With DFT (r2SCAN), we obtain for the trigonal Rh2In2Sn(10-10) surface (P-3m1, no. 164) (7.7 Å film) a specific surface energy of 1.36 J/m2.
With SevenNet-0 (machine-learned potential), we obtain for the monoclinic potassium hexafluoroarsenate(001) surface (C2/m, no. 12) (4.2 Å film) a specific surface energy of 0.04 J/m2.
With DFT-LDA, we obtain for the triclinic SnHgS2(110) surface (P-1, no. 2) (9.2 Å film) (remark: doubtful: it includes the strain energy of another functional's geometry) a specific surface energy of 0.35 J/m2.
Calculations on the hexagonal NbPdSi(10-10) surface (P-62m, no. 189) (3.7 Å film) with DFT (PBEsol) yield a specific surface energy of 2.33 J/m2.
With rev-vdW-DF2, we obtain for the monoclinic PbCdSn2Te4(010) surface (C2/m, no. 12) (11.1 Å film) (remark: doubtful: it includes the strain energy of another functional's geometry) a specific surface energy of 0.41 J/m2.
With hybrid DFT (HSE06), we obtain for the hexagonal Nb4AlC2P(11-20) surface (P-6m2, no. 187) (6.4 Å film) (remark: doubtful: it includes the strain energy of another functional's geometry) a specific surface energy of 2.70 J/m2.
Calculations on the (100) surface of Pt2CuGa (I4/mmm) (4.0 Å film) with DFT (PBEsol) yield a specific surface energy of 1.94 J/m2.
Calculations on the half-Heusler CaAuBi(110) surface (14.5 Å film) with hybrid DFT (HSE06) (remark: doubtful: it includes the strain energy of another functional's geometry) yield a specific surface energy of 0.66 J/m2.
Calculations on the tetragonal MgRh2Al(110) surface (P4/mmm, no. 123) (6.4 Å film) with DFT (PBEsol) yield a specific surface energy of 2.08 J/m2.
With DFT (PBEsol), we obtain for the (11-20) surface of AgInSe2 (R-3m) (9.9 Å film) a specific surface energy of 0.58 J/m2.
With vdW-DF-C09, we obtain for the orthorhombic Mg5VRh6(010) surface (Cmmm, no. 65) (19.4 Å film) (remark: doubtful: it includes the strain energy of another functional's geometry) a specific surface energy of 1.78 J/m2.
With DFT (r2SCAN), we obtain for the orthorhombic TaIrSi(001) surface (Pnma, no. 62) (3.6 Å film) a specific surface energy of 2.78 J/m2.
With r2SCAN+rVV10, we obtain for the orthorhombic Bi2SSe2(001) surface (Pnma, no. 62) (11.5 Å film) a specific surface energy of 0.40 J/m2.
With DFT (PBEsol), we obtain for the rhombohedral BaPdAg2(10-10) surface (R-3m, no. 166) (8.0 Å film) (remark: doubtful: the cells may differ in a second way, such as a distortion that only some of them made, so their differences needn't come from the stated change) a specific surface energy of 0.85 J/m2.
Calculations on the orthorhombic Au4Al(010) surface (Cmmm, no. 65) (9.7 Å film) with hybrid DFT (HSE06) (remark: doubtful: it includes the strain energy of another functional's geometry) yield a specific surface energy of 0.95 J/m2.
Calculations on the (100) surface of MgLaSn (P4/nmm) (4.6 Å film) with DFT (r2SCAN) yield a specific surface energy of 0.93 J/m2.
Calculations on the hexagonal Sc3Ru3Ge2Si(10-10) surface (P-62m, no. 189) (17.9 Å film) with DFT (PBEsol) yield a specific surface energy of 2.15 J/m2.
With PET-OMat-S (machine-learned potential), we obtain for the rhombohedral NiCu8Ga6(0001) surface (R-3, no. 148) (9.9 Å film) a specific surface energy of 0.93 J/m2.
With DFT (r2SCAN), we obtain for the tetragonal BaCo6As4(101) surface (I4/mmm, no. 139) (3.7 Å film) (remark: doubtful) a specific surface energy of 1.02 J/m2.
With PET-MAD-S 1.6 (machine-learned potential), we obtain for the tetragonal Ba5Sr4(100) surface (I4/mmm, no. 139) (14.3 Å film) a specific surface energy of 0.34 J/m2.
Calculations on the (110) surface of Cs5AuBr4 (I4/mmm) (14.4 Å film) with HSE12 (remark: doubtful: it includes the strain energy of another functional's geometry) yield a specific surface energy of 0.08 J/m2.
Calculations on the tetragonal RuAl8(001) surface (I4/mmm, no. 139) (7.8 Å film) with PET-OMat-S (machine-learned potential) yield a specific surface energy of 1.06 J/m2.
Calculations on the rhombohedral GaAl4N2As3(11-20) surface (R3m, no. 160) (3.7 Å film) with PET-OMAD-S (machine-learned potential) (remark: doubtful: the cells may differ in a second way, such as a distortion that only some of them made, so their differences needn't come from the stated change) yield a specific surface energy of 0.20 J/m2.
With hybrid DFT (HSE06), we obtain for the rhombohedral ordered Mg0.2Cd0.4Hg0.4Te(11-20) surface (R3m, no. 160) (9.2 Å film) a specific surface energy of 0.21 J/m2.
With DFT (r2SCAN), we obtain for the monoclinic NiCu2Sn4(010) surface (C2/m, no. 12) (8.2 Å film) a specific surface energy of 0.85 J/m2.
Calculations on the (100) surface of Ba2Sr6Ca (C2/m) (18.7 Å film) with DFT (PBEsol) yield a specific surface energy of 0.45 J/m2.
Calculations on the rhombohedral Ba2Pt6GeAs(11-20) surface (R-3m, no. 166) (10.0 Å film) with MACE-MPA-0 (machine-learned potential) yield a specific surface energy of 0.86 J/m2.
With PBEsol+D3(BJ), we obtain for the trigonal ordered Na0.5Li0.5BeP(11-20) surface (P-3m1, no. 164) (9.1 Å film) (remark: doubtful: it includes the strain energy of another functional's geometry) a specific surface energy of 1.19 J/m2.
Calculations on the monoclinic Au3Sn4(100) surface (C2/m, no. 12) (3.8 Å film) with HSEsol (remark: doubtful: it includes the strain energy of another functional's geometry) yield a specific surface energy of 0.86 J/m2.
Calculations on the monoclinic In2AlAs2Sb(010) surface (Cm, no. 8) (10.8 Å film) with DFT (PBEsol) yield a specific surface energy of 0.54 J/m2.
With MACE-MPA-0 (machine-learned potential), we obtain for the monoclinic KScTi2O6(001) surface (C2/c, no. 15) (5.9 Å film) a specific surface energy of 0.39 J/m2.
With PET-OMat-S (machine-learned potential), we obtain for the monoclinic Tl3In2I5(100) surface (C2/m, no. 12) (14.0 Å film) (remark: doubtful: the cells may differ in a second way, such as a distortion that only some of them made, so their differences needn't come from the stated change) a specific surface energy of 0.13 J/m2.